r2SCAN predicts that tetragonal Hf₄Si₃AsTe₄ in P-42m has a B_0 of 40 GPa.

r2SCAN+U predicts that trigonal CaMn(CO₃)₂ in P-3 has a B_0 of 41 GPa.

r2SCAN gives La2O2(O2) in C2/m a B_0 of 128 GPa.

r2SCAN gives monoclinic Cs₂VSe₃ in C2/m a B_0 of 15 GPa.

r2SCAN gives hexagonal Hf₂ZrO₃ in P-62m a B_0 of 222 GPa.

r2SCAN+U+rVV10 predicts that YCuO3 in Pnma has a B_0 of 148 GPa.

PBEsol predicts that LiMgCuGa in F-43m has a B_0 of 70 GPa.

r2SCAN predicts that orthorhombic Co₇Ni₈Ga in Cmmm has a B_0 of 213 GPa.

r2SCAN+rVV10 gives orthorhombic AlGe₂Si₂As in Pmn2₁ a B_0 of 82 GPa.

r2SCAN gives rhombohedral MgNi₃O₇ in R-3 a B_0 of 114 GPa.

r2SCAN predicts that Lu3HfN4 in Cmmm has a B_0 of 212 GPa.

r2SCAN gives K3Sr2P in R-3m a B_0 of 8 GPa.